formula & symmetry & system & functional & heat of formation [eV per atom] \\
\hline
Sr₃MoTe₅ & I4/mcm & - & r2SCAN & -1.15 \\
LiZnMoO₄F & Pnnm & non-spin-polarized & r2SCAN & -2.23 \\
NiCuAu₂ & P4/mmm & - & r2SCAN & 0.03 \\
Co₂MnSiO₆ & P-1 & - & r2SCAN+U & -1.97 \\